Simulation summary

Task: estimate the HSE06 result for a substitutional As impurity at the Hf site in monoclinic hafnium dioxide in P2_1/c, monoclinic (charge 0, spin 1/2, about C1 symmetry, nucleus: O with 3 Hf at 2.12 to 2.19 Å, 2.46 Å from the atom with the most spin) (remark: this charge is never the stable one).
Answer: N_p↑ − N_p↓ in the atom's PAW sphere 0.108 electrons

Task: estimate the HSE06 result for a pair made of a substitutional Sn impurity at the Si site and a substitutional C impurity at the Si site in quartz (silicon dioxide) in P3_221, trigonal (charge +1, spin 1/2, about C1 symmetry, nucleus: O with 1 Si at 1.67 Å, with the most spin).
Answer: N_p↑ − N_p↓ in the atom's PAW sphere 0.720 electrons

Task: estimate the HSE06 result for a substitutional C impurity at the O site in zinc(II) oxide (charge +1, spin 3/2, about C3v symmetry, nucleus: O with 4 Zn at 1.93 to 2.00 Å, 3.22 Å from the atom with the most spin, mean of 9 alike) (remark: this charge is never the stable one).
Answer: N_p↑ − N_p↓ in the atom's PAW sphere 0.037 electrons

Task: estimate the HSE06 result for an oxygen–aluminum divacancy in theta-aluminium oxide in C2/m, monoclinic (charge +1, spin 1, on the Al site with 4 O at a mean 1.77 Å and the O site with 3 Al at a mean 1.83 Å, about C1 symmetry, nucleus: O with 3 Al at 1.79 to 1.94 Å, 4.8 Å from the atom with the most spin).
Answer: N_p↑ − N_p↓ in the atom's PAW sphere 0.406 electrons

Q: What does HSE06 give for a substitutional N impurity at the O site in magnesia (charge +1, spin 1, about D3d symmetry, nucleus: N with 6 Mg at 2.22 Å, part of the defect and with the most spin)?
A: The N_p↑ − N_p↓ in the atom's PAW sphere is 1.016 electrons.

Task: estimate the HSE06 result for Zn on Si's site in β-Si3N4 in P63/m (charge -1, spin 1/2, about Cs symmetry, nucleus: N with 3 Si at 1.73 to 1.77 Å, 2.85 Å from the atom with the most spin, mean of 2 alike).
Answer: N_p↑ − N_p↓ in the atom's PAW sphere 0.052 electrons

Q: What does HSE06 give for a Zn-site vacancy in indium gallium zinc oxide in P2/m, monoclinic (Ga and Zn ordered in rows, charge +1, spin 1/2, about C1 symmetry, nucleus: O with 1 O at 1.32 Å, 1 Ga at 2.03 Å and 1 Zn at 2.18 Å, 1.32 Å from the atom with the most spin) (remark: the state is in doubt)?
A: The N_p↑ − N_p↓ in the atom's PAW sphere is 0.286 electrons.

Task: estimate the HSE06 result for interstitial N in wurtzite AlN in P63mc (charge 0, spin 1/2, about Cs symmetry, nucleus: N with 1 N at 1.36 Å and 2 Al at 1.83 to 1.84 Å, part of the defect and with the most spin).
Answer: N_p↑ − N_p↓ in the atom's PAW sphere 0.405 electrons

Task: estimate the HSE06 result for a vacancy of Si in ZrSiO4 in I41/amd (charge -1, spin 1/2, about C1 symmetry, nucleus: O with 1 O at 1.31 Å and 2 Zr at 2.20 to 2.32 Å, 1.31 Å from the atom with the most spin) (remark: the state is in doubt).
Answer: N_p↑ − N_p↓ in the atom's PAW sphere 0.218 electrons

Q: What does HSE06 give for a Ti-site vacancy in rutile titania in P4_2/mnm, tetragonal (charge 0, spin 1, about C1 symmetry, nucleus: O with 2 Ti at 1.79 to 1.81 Å, 2.45 Å from the atom with the most spin) (remark: the state is in doubt)?
A: The N_p↑ − N_p↓ in the atom's PAW sphere is 0.020 electrons.

Q: What does HSE06 give for N on O's site next to a vacancy of Ga in β-Ga2O3 in C2/m (charge +3, spin 1/2, on the Ga site with 4 O at a mean 1.84 Å and the O site with 3 Ga at a mean 1.91 Å, about Cs symmetry, nucleus: O with 1 N at 1.32 Å, 1.32 Å from the atom with the most spin)?
A: The N_p↑ − N_p↓ in the atom's PAW sphere is 0.114 electrons.

Q: What does HSE06 give for a zirconium–oxygen divacancy in hafnium zirconate in Pc, monoclinic (polar orthorhombic phase, Hf and Zr in alternate (001) planes, charge -1, spin 1/2, on the O site with 1 Hf and 2 Zr at a mean 2.11 Å, about C1 symmetry, nucleus: O with 2 Hf at 2.10 to 2.11 Å and 1 Zr at 2.11 Å, 2.7 Å from the atom with the most spin) (remark: this charge is never the stable one)?
A: The N_p↑ − N_p↓ in the atom's PAW sphere is 0.018 electrons.

Task: estimate the HSE06 result for a pair made of a H interstitial defect and an O antisite on the N site in disilicon dinitride oxide in Cmc2_1, orthorhombic (charge -1, spin 1/2, about C1 symmetry, nucleus: O with 2 Si at 1.66 to 1.76 Å, 1.76 Å from the atom with the most spin) (remark: this charge is never the stable one).
Answer: N_p↑ − N_p↓ in the atom's PAW sphere 0.150 electrons

Q: What does HSE06 give for an O-site vacancy in rutile germanium oxide in P4_2/mnm, tetragonal (charge +1, spin 1/2, about C2v symmetry, nucleus: O with 3 Ge at 1.88 to 1.90 Å, 1.9 Å from the atom with the most spin, mean of 4 alike) (remark: this charge is never the stable one)?
A: The N_p↑ − N_p↓ in the atom's PAW sphere is 0.023 electrons.

Task: estimate the HSE06 result for a pair made of an In-site vacancy and a substitutional Zn impurity at the In site in bixbyite indium sesquioxide (charge -1, spin 1/2, on the In site with 6 O at a mean 2.18 Å and the In site with 6 O at a mean 2.19 Å, about C1 symmetry, nucleus: O with 1 O at 1.31 Å and 1 In at 2.47 Å, with the most spin).
Answer: N_p↑ − N_p↓ in the atom's PAW sphere 0.456 electrons